First-principles data

WS2, recoiling S atom, 2H polytype, bonded to 3 W, 150-atom cell at 0 K, at r2SCAN+rVV10's lattice, kicked about 3° off [10-10], 65° from pointing at a bonded neighbour, on a line that passes 1.4 Å from the W atom 3.7 Å ahead, one trajectory after a recoil of 24.8 eV by RPBE on r2SCAN geometries (remark: not checked against measurements; may be off, as a trajectory didn't conserve energy well) -> excess potential energy ΔE_pot over the pristine lattice at the trajectory's highest-energy snapshot 19.18 eV